Within ωB97M-V/SMD//B3LYP-D4 with no outer waters, [Pb(C$_{3}$H$_{4}$N$_{2}$)(OH)(H$_{2}$O)$_{2}$]⁺ in aqueous solution (seesaw, singlet, ligand bound by 1 ring N, protonated at ring N; ligand, in any protonation state: imidazole) is found to have an intrinsic atomic orbital charge on Pb of 1.22 e, an intrinsic atomic orbital charge on the imidazole ligand of 0.23 e, an intrinsic atomic orbital charge on the hydroxide ligand of -0.66 e, a mean intrinsic atomic orbital charge per water ligand of 0.10 e and an intrinsic atomic orbital charge on the most positive H of 0.423 e.

aqueous [Pb(OH)3]⁻ (distorted trigonal pyramidal, singlet) was studied in ωB97M-V/SMD//B3LYP-D4 with no outer waters, where its intrinsic atomic orbital charge on Pb equals 1.12 e, its mean intrinsic atomic orbital charge per hydroxide ligand equals -0.71 e and its intrinsic atomic orbital charge on the most positive H equals 0.359 e.

Within ωB97M-V/SMD//B3LYP-D4 with no outer waters, the aqueous [Pb(C$_{6}$H$_{5}$O$_{7}$)(H$_{2}$O)$_{2}$]⁻ ion (roughly square pyramidal, singlet, ligand bound by 1 alcohol OH and 2 carboxyl O, protonated at coordinated alcohol O; ligand, in any protonation state: citrate) is found to have an intrinsic atomic orbital charge on Pb of 1.29 e, an intrinsic atomic orbital charge on the citrate ligand of -2.42 e, a mean intrinsic atomic orbital charge per water ligand of 0.07 e and an intrinsic atomic orbital charge on the most positive H of 0.421 e.

[Pb(OH)(H$_{2}$O)$_{4}$]⁺ in aqueous solution (roughly square pyramidal, singlet) was studied in ωB97M-V/SMD//B3LYP-D4 with no outer waters, where its intrinsic atomic orbital charge on Pb equals 1.27 e, its intrinsic atomic orbital charge on the hydroxide ligand equals -0.65 e, its mean intrinsic atomic orbital charge per water ligand equals 0.10 e and its intrinsic atomic orbital charge on the most positive H equals 0.423 e.